Simulation summary

gaseous Te2, name: ditellurium; PBE0-D3(BJ)//ωB97X-D3(BJ) (remark: not checked against measurements); vertical IE 8.18 eV; IP_ad 8.20 eV; vertical electron affinity (VEA) 1.95 eV; anion VDE 2.11 eV
gaseous Se(CF3), name: (trifluoromethyl)selenium; B2GP-PLYP-D3(BJ)//ωB97X-D3(BJ) (remark: not checked against measurements); vertical IE 10.17 eV; IP_ad 9.92 eV; vertical electron affinity (VEA) 2.73 eV; electron affinity (adiabatic) 2.90 eV; anion VDE 3.07 eV
gaseous Ni(CO)2(N2), name: dicarbonyl(dinitrogen)nickel; ωB97M-V//ωB97X-D3(BJ) (remark: not checked against measurements; the double hybrid and the other functionals disagree); vertical IE 7.83 eV; vertical electron affinity (VEA) 0.43 eV; electron affinity (adiabatic) 0.58 eV; anion VDE 0.70 eV
gaseous MoO2Cl(NEt2), name: chloro(diethylamido)dioxomolybdenum; PBE0-D3(BJ)//ωB97X-D3(BJ) (remark: not checked against measurements); vertical IE 9.22 eV; vertical electron affinity (VEA) 0.65 eV; electron affinity (adiabatic) 1.61 eV; anion VDE 2.58 eV